DFT results

[PBEsol] monoclinic Bi4CeLaLi6 (#12): average distance between Ce and its 14 nearest neighbours = 3.542 angstrom, average distance between La and its 14 nearest neighbours = 3.555 angstrom